formula; space group; functional; result
Cs2Cu2PaS4; C2/m; HSE; size of the largest magnetic moment inside any protactinium atomic sphere 0.91 Bohr magnetons
ScRb3Cl6; Fm-3m, cubic; r2SCAN+rVV10; m_e* 3.30 m_e
C30H28N2S16; P-1, triclinic; r2SCAN+rVV10; "d_NN(C–H) 1.08 Å; d_NN(C–N) 1.33 Å; shortest C–C distance 1.35 Å; d_NN(C–S) 1.73 Å"
PuPaLi2O6; R-3, rhombohedral; r²SCAN; "distance to the convex hull 63 meV atom⁻¹; energy of cohesion 6.06 eV atom⁻¹; density 7.57 g/cm³; ΔE_f with SOC -3.124 eV atom⁻¹"
Cu3Ni2Y2; C2/m, monoclinic; r²SCAN; "L* value 81; redness (a*) 0.00; CIE 1976 b* coordinate 3; C* 3"
BiAcLaN; P4/nmm, tetragonal; r2SCAN+rVV10; "in-plane (ab) hole effective mass 3.7 m_e; effective mass of holes in the c direction 0.18 m_e"
Nb4AuC3; P63/mmc; r²SCAN; "volume-normalised absorption cross-section of a small spherical particle in water over 400–700 nm 14 μm²/μm³; volume-normalised absorption cross-section of a small spherical particle in water over 700–1350 nm 3.6 μm²/μm³"
V2CsO5; P21/c, monoclinic; r2SCAN+U; elastic stiffness C46 -3.6 GPa
Y2MnSi; Amm2; r²SCAN; "intraband plasma frequency 2.27 eV; v_F,rms 2.46 ×10⁵ m/s; electrical resistivity times electron MFP 26.4 ×10⁻¹⁶ Ω m²; minimum plasma energy ħω_p 1.46 eV; largest intraband plasma frequency 2.58 eV; best-axis ρλ 20.1 ×10⁻¹⁶ Ω m²"
YPb2TlBr8; P2/m, monoclinic; r2SCAN shifted to the HSE06 gap + SOC; "principal index of refraction at λ = 589 nm with vibration direction 16° from c 2.19; refractive index at 589 nm in a direction 16° from the a axis 2.21; real part of the refractive index for E ∥ b at 589 nm 2.24"
Ta2CoMg2O8; C2/c, monoclinic; r2SCAN+U; formation energy from the elements -2.89 eV atom⁻¹
Rb3Cr2US6; C2/m; r²SCAN; "μ_0M_s 0.36 T; spin polarization of the density of states at the Fermi level 100 %"
NpRbGeO5; C2/c, monoclinic; HSE; computed minimum direct energy gap 3.25 eV
IrNiMg4; P4/mmm, tetragonal; r²SCAN; "L* value 76; redness (a*) 3; CIE 1976 b* coordinate -2; C* 4"
BaMg2Au2Sn2; R-3m; r²SCAN; "R(450 nm) 49 %; R(550 nm) 44 %; R(633 nm) 43 %; R(650 nm) 43 %"
SnCuBr3; C2/m, monoclinic; r2SCAN+rVV10; computed bandgap 1.56 eV